Simulation summary

Q: What does rev-vdW-DF2 give for the SiCl$_{2}$SiCl$_{3}$–TiSi$_{2}$(131) adsorption system (Strukturbericht C54 substrate, Si/Ti termination, Miller indices in the a < b < c setting) (remark: this method missed its lab check; some starts fell apart, so it may be short-lived)?
A: The formation energy (against HCl(g), SiH4(g) and H2(g)) is -6.53 eV.